DFT results

At the PET-OMAD-S (machine-learned potential) level, Nb3Mo2Ru (No. 65) (biaxially strained by +1.5% in the (001) plane) shows a V/N of 16.3 A^3/atom. At the HSE06 level, GaB4As3PSb (No. 1) (at 6 gigapascals) shows a V/N of 14.8 A^3/atom. At the PBEsol level, Ba2YZrO6 (No. 12) (at 15 gigapascals) shows a V/N of 14.0 A^3/atom. According to r²SCAN, Ag2GeO3 (silver metagermanate) (No. 9) has a V/N of 15.0 A^3/atom. At the PBEsol level, LaCoAl6 (P4/mmm) shows a V/N of 18.2 A^3/atom. According to PET-OMAD-S (machine-learned potential), PdCu8 (I4/mmm) (+2.4% uniaxial strain along [001]) has a V/N of 11.8 A^3/atom. At the r²SCAN level, Cd3ZnS3Te (No. 156) (uniaxial strain ∥ [11-20]: -2%) shows a V/N of 26.0 A^3/atom. At the r²SCAN+rVV10 level, ZnMn2TiO6 (R3) (-0.75% biaxial strain in the (0001) plane) shows a V/N of 10.0 A^3/atom. According to PET-MAD-S 1.6 (machine-learned potential), BaSbAs (No. 11) has a V/N of 32.7 A^3/atom. According to MS-B86bl, Pb4SO3 (P-43m) has a V/N of 25.2 A^3/atom. According to r²SCAN, HfNi2Al5 (I4/mmm) (-3% biaxial strain in the (001) plane) has a V/N of 13.7 A^3/atom. At the HSE06 level, TaSiC2 (P-4m2) shows a V/N of 12.3 A^3/atom.